| compound | space group | system | theory | remark | result |
|---|---|---|---|---|---|
| VCrFe$_2$(1 1 0) surface | No. 216 | 4.0 Å film | r2SCAN+SOC | doubtful | electronic DOS in a window of about ±0.2 eV centered on the Fermi energy 0.887 states/eV per atom; maximum site-projected spin moment 2.419 μB; maximum magnitude of the site-projected orbital moment 0.040 μB |
| SrIrZn2 | P63/mmc | (10-10) surface, 7.4 Å film | r2SCAN | doubtful | electronic DOS in a window of about ±0.2 eV centered on the Fermi energy 0.345 states/eV per atom |
| Ni$_3$Si(1 0 0) surface | No. 139 | 7.0 Å film | PBEsol | - | electronic DOS in a window of about ±0.2 eV centered on the Fermi energy 1.073 states/eV per atom |
| Hf4Fe | I4/m | (100) surface, 7.7 Å film | LDA | - | electronic DOS in a window of about ±0.2 eV centered on the Fermi energy 1.301 states/eV per atom; maximum site-projected spin moment 0.002 μB |
| La$_2$Au$_2$Ga(1 0 0) surface | No. 127 | 7.9 Å film | PBEsol | doubtful | electronic DOS in a window of about ±0.2 eV centered on the Fermi energy 0.919 states/eV per atom |
| Ir$_5$Co$_4$(1 1 0) surface | No. 139 | 11.0 Å film | PBEsol | not the ground state | electronic DOS in a window of about ±0.2 eV centered on the Fermi energy 1.609 states/eV per atom; spin polarization near the Fermi level -9.77 %; maximum site-projected spin moment 1.273 μB |
| Ca$_2$PtAu(0 1 0) surface | No. 11 | 6.6 Å film | HSE06 | - | electronic DOS in a window of about ±0.2 eV centered on the Fermi energy 0.422 states/eV per atom |
| Y$_5$AuSe$_4$(1 0 0) surface | No. 87 | 13.6 Å film | PBEsol | - | electronic DOS in a window of about ±0.2 eV centered on the Fermi energy 0.536 states/eV per atom |
| Ir$_5$Pt(1 0 0) surface | No. 65 | 5.8 Å film | PBEsol | - | electronic DOS in a window of about ±0.2 eV centered on the Fermi energy 1.353 states/eV per atom |
| HfRhAs(10$\bar{1}$0) surface | No. 189 | 11.4 Å film | HSE06 | - | electronic DOS in a window of about ±0.2 eV centered on the Fermi energy 0.424 states/eV per atom |
| Nb2PdSi2 | P4/mbm | (101) surface, 12.7 Å film | r2SCAN | - | electronic DOS in a window of about ±0.2 eV centered on the Fermi energy 0.574 states/eV per atom |
| WNi$_2$ | No. 191 | - | HSE06 | - | electronic DOS in a window of about ±0.2 eV centered on the Fermi energy 0.519 states/eV per atom; average Fermi velocity 6.243 10⁵ m/s |